Simulation summary

According to DFT (r2SCAN), Ca₂Ga₄SnGe in Cmmm, #65 has a theoretical Eg of 0.00 eV.

According to rev-vdW-DF2, the (111) facet of Rb₂PdF₆ in Fm-3m, #225 (9.9 Å film) has a theoretical Eg of 2.58 eV.

According to hybrid DFT (HSE06), K₂MnReF₁₂ in R-3m, #166 has a theoretical Eg of 1.92 eV.

At the HISS level, a (001) thin film of Ni₃P (about 10 Å thick, with Co for the outermost Ni) shows a theoretical Eg of 0.00 eV.

At the hybrid DFT (HSE06) level, the (100) facet of Ca₂SnS₄ in Pbam, #55 (14.1 Å film) shows a theoretical Eg of 1.47 eV. Measurements on bulk Ca2SnS4 (orthorhombic) find a band gap of 2.32 eV.

According to hybrid DFT (HSE06), MoCoSi in Pnma, #62 has a theoretical Eg of 0.00 eV.

At the HSE06+D3 level, a sheet of TeSe2 in R-3m (5 layers) shows a theoretical Eg of 0.55 eV.

According to hybrid DFT (HSE06), PtGeTe in P2₁3, #198 has a theoretical Eg of 0.50 eV.

At the hybrid DFT (HSE06) level, InBNP in Cm shows a theoretical Eg of 0.00 eV.

According to vdW-DF2, the (110) surface of Ni2Ge3O8 in C2/m (9.8 Å film) has a theoretical Eg of 0.56 eV.

According to hybrid DFT (HSE06), CuAg₄Au₃Al in Cm, #8 has a theoretical Eg of 0.00 eV.

According to hybrid DFT (HSE06), the (11-20) facet of Mg₂CdZnTe₄ in R3m, #160 (9.0 Å film) has a theoretical Eg of 2.82 eV.

At the hybrid DFT (HSE06) level, BaAu2SnS4 in I222 shows a theoretical Eg of 1.86 eV.

According to DFT (r2SCAN), the (100) facet of SrAu₂Zn₂ in P4/nmm, #129 (9.0 Å film) has a theoretical Eg of 0.00 eV.

At the DFT-LDA level, the (001) facet of Y₂Ge₃ in Immm, #71 (8.3 Å film) shows a theoretical Eg of 0.00 eV.

According to DFT (r2SCAN), the (101) facet of Ba₂Ag in I4/mmm, #139 (11.7 Å film) has a theoretical Eg of 0.00 eV.

At the hybrid DFT (HSE06) level, a (101) thin film of Fe₆Co₂N (about 8 Å thick (on the ordered crystal's own axes)) shows a theoretical Eg of 0.00 eV.

According to DFT (PBEsol), Zr₃GeSi in Cmmm, #65 has a theoretical Eg of 0.00 eV.

According to r2SCAN+SOC, the (110) facet of HfTiAg₂ in P4mm, #99 (7.1 Å film) has a theoretical Eg of 0.00 eV.

At the hybrid DFT (HSE06) level, Tm₂Ni₂Al in Immm, #71 shows a theoretical Eg of 0.00 eV.

According to hybrid DFT (HSE06), the (001) surface of Ti2NbPd8 in C2/m (12.0 Å film) has a theoretical Eg of 0.00 eV.

At the HSE03 level, the (110) facet of Ca₂CdSb₂ in Pnma, #62 (7.7 Å film) shows a theoretical Eg of 0.84 eV.

At the hybrid DFT (HSE06) level, a (10-10) thin film of Mn₂AlO₆ (about 8 Å thick (on the ordered crystal's own axes), with Zn for the outermost Mn) shows a theoretical Eg of 0.00 eV.

At the hybrid DFT (HSE06) level, the (110) facet of Mg₈Bi in I4/mmm, #139 (13.7 Å film) shows a theoretical Eg of 0.00 eV.